DFT results

Al2NP (R3m), neutral N vacancy, 28-atom cell by DFT (PBEsol) (remark: doubtful: the moment doesn't fit the electron count, so bands are partly filled on this k-mesh) => net spin magnetization integrated over the cell 0.779 μB, maximum atom-resolved spin moment 0.031 μB
ScInGa2O6 (P-3m1), substitutional Cd on the Ga site, 1 of 6 replaced by DFT (PBEsol) => net spin magnetization integrated over the cell 1 μB, maximum atom-resolved spin moment 0.208 μB
GeSi5N8 (Pm), neutral N-site vacancy (site 1 of 8), simulation box of 28 atoms by DFT (PBE) => net spin magnetization integrated over the cell 0.907 μB, maximum atom-resolved spin moment 0.151 μB
Rb3KH2F2 (I4/mmm), neutral Rb-site vacancy (next to 4 F and 2 H), simulation box of 32 atoms by DFT (PBEsol) (remark: doubtful: the moment doesn't fit the electron count, so bands are partly filled on this k-mesh) => net spin magnetization integrated over the cell 0.598 μB, maximum atom-resolved spin moment 0.141 μB
CaV2O6 (C2/m), Mo substituting for V, 16.7% Mo by DFT (PBE) => net spin magnetization integrated over the cell 1 μB, maximum atom-resolved spin moment 0.372 μB
Ge3Si3N8 (C2), Sb substituting for Ge (site 1 of 2), 1 in 6 by DFT (PBEsol) (remark: doubtful: the k-mesh, or the interpolation on it, may be too coarse) => net spin magnetization integrated over the cell 0.921 μB
In2SeS (P-6m2), Si substituting for In (next to 1 In and 3 Se), under +0.8% of biaxial strain in the (0001) plane, 25% Si by PBE+D3(BJ) (remark: doubtful) => net spin magnetization integrated over the cell 0.266 μB, maximum atom-resolved spin moment 0.059 μB
In3AlO6 (R3), neutral In-site vacancy (site 3 of 3), simulation box of 40 atoms by optB88-vdW => net spin magnetization integrated over the cell 3 μB, maximum atom-resolved spin moment 0.454 μB
Al4TeSeS2 (P3m1), Si substituting for Al (site 3 of 4), 1 in 16 by hybrid DFT (HSE06) (remark: doubtful) => net spin magnetization integrated over the cell 0.500 μB, maximum atom-resolved spin moment 0.012 μB
Sn3Si7 (Cm), neutral Sn vacancy (site 1 of 3), 30-atom cell by DFT (r2SCAN) (remark: doubtful: the moment doesn't fit the electron count, so bands are partly filled on this k-mesh) => net spin magnetization integrated over the cell 0.750 μB, maximum atom-resolved spin moment 0.174 μB
Al2PAs (R3m), neutral P-site vacancy, simulation box of 52 atoms by DFT-LDA => net spin magnetization integrated over the cell 1 μB, maximum atom-resolved spin moment 0.051 μB
epsilon-InSe (P-6m2), neutral In-site vacancy (site 2 of 2), simulation box of 32 atoms by PBE+D3(BJ) (remark: doubtful: the moment doesn't fit the electron count, so bands are partly filled on this k-mesh) => net spin magnetization integrated over the cell 0.556 μB, maximum atom-resolved spin moment 0.039 μB
InGa5N6 (R3), neutral N-site vacancy (site 3 of 4), simulation box of 24 atoms by DFT (PBEsol) (remark: doubtful: the moment doesn't fit the electron count, so bands are partly filled on this k-mesh) => net spin magnetization integrated over the cell 0.506 μB, maximum atom-resolved spin moment 0.056 μB
K2MgH4 (I4/mmm), substitutional O on the H site (2-fold site), doped with 5% oxygen and biaxially strained by +3.6% in the (001) plane by MS2 => net spin magnetization integrated over the cell 1 μB, maximum atom-resolved spin moment 0.395 μB
SnSiS4 (P-4m2), As substituting for S (next to 2 Si), 1 in 16 by DFT-LDA (remark: doubtful) => net spin magnetization integrated over the cell 0.333 μB, maximum atom-resolved spin moment 0.090 μB
HfZrO4 (I41/a), neutral Zr vacancy, 24-atom cell by WC => net spin magnetization integrated over the cell 4 μB, maximum atom-resolved spin moment 0.430 μB
Hf2ZrSe6 (R-3), neutral Hf-site vacancy, simulation box of 36 atoms by optB86b-vdW (remark: doubtful) => net spin magnetization integrated over the cell 0.374 μB, maximum atom-resolved spin moment 0.029 μB
FeSbO4 (Cmmm), substitutional F on the O site (next to 1 Fe and 2 Sb), 1 of 16 replaced by DFT (PBEsol) (remark: doubtful) => net spin magnetization integrated over the cell 0.016 μB, maximum atom-resolved spin moment 3.663 μB
ScGaZnO4 (R3m), substitutional Pb on the Sc site, 1 of 4 replaced by WC (remark: doubtful) => net spin magnetization integrated over the cell 0.000 μB, maximum atom-resolved spin moment 0.000 μB
rutile-type ZrO2, substitutional F on the O site, doped with 25% fluorine and biaxially strained by +1% in the (001) plane by DFT (PBE) => net spin magnetization integrated over the cell 0.982 μB, maximum atom-resolved spin moment 0.231 μB
CsCNS (Pnma), substitutional Al on the C site, 1 of 8 replaced by PW91 => net spin magnetization integrated over the cell 1 μB, maximum atom-resolved spin moment 0.805 μB
LiRuF6 (R-3), substitutional Ir on the Ru site, 1 of 4 replaced by DFT (r2SCAN) => net spin magnetization integrated over the cell 11 μB, maximum atom-resolved spin moment 2.213 μB
SnGeSiN4 (P2_1/m), neutral antisite N on the Ge sublattice, simulation box of 28 atoms by DFT (PBE) (remark: doubtful) => net spin magnetization integrated over the cell 0.334 μB, maximum atom-resolved spin moment 0.070 μB
CdZnTe2 (P3m1), substitutional Tl on the Cd site, 1 of 9 replaced by DFT (PBE) (remark: doubtful) => net spin magnetization integrated over the cell 0.396 μB, maximum atom-resolved spin moment 0.057 μB
HfTi2GeO8 (P2/m), neutral O vacancy (next to 1 Hf and 2 Ti), 24-atom cell by DFT (PBE) => net spin magnetization integrated over the cell 0.001 μB, maximum atom-resolved spin moment 0.368 μB
rutile-type SiO2, substitutional Bi on the Si site, 1 of 8 replaced by PBE+D4 (remark: doubtful: the moment doesn't fit the electron count, so bands are partly filled on this k-mesh) => net spin magnetization integrated over the cell 0.500 μB, maximum atom-resolved spin moment 0.223 μB
In7P2As5 (R3m), neutral As-site vacancy (site 2 of 5), simulation box of 42 atoms by DFT (r2SCAN) (remark: doubtful) => net spin magnetization integrated over the cell 0.989 μB
In2Ga2Se3Te (P3m1), substitutional Cd on the Ga site (next to 1 In and 3 Se), 1 of 8 replaced by r²SCAN+D3(BJ) (remark: doubtful: the moment doesn't fit the electron count, so bands are partly filled on this k-mesh) => net spin magnetization integrated over the cell 0.555 μB, maximum atom-resolved spin moment 0.029 μB
K2Se (I4/mmm), neutral K-site vacancy, 24-atom simulation cell, +1.5% equibiaxial strain parallel to (001) by DFT (PBEsol) => net spin magnetization integrated over the cell 1 μB, maximum atom-resolved spin moment 0.107 μB
Al4PAs3 (Pmm2), substitutional Pb on the Al site (next to 4 As), 1 of 16 replaced by PBE+D3(BJ) (remark: doubtful: the moment doesn't fit the electron count, so bands are partly filled on this k-mesh) => net spin magnetization integrated over the cell 0.850 μB, maximum atom-resolved spin moment 0.082 μB
phenacite-type Ge3N4, neutral N-site vacancy (site 2 of 2), simulation box of 28 atoms by DFT (PBE) (remark: doubtful) => net spin magnetization integrated over the cell 0.455 μB, maximum atom-resolved spin moment 0.035 μB
K4PtGeF12 (P-3m1), neutral H interstitial defect, simulation box of 36 atoms by DFT (PBEsol) => net spin magnetization integrated over the cell 1 μB, maximum atom-resolved spin moment 0.452 μB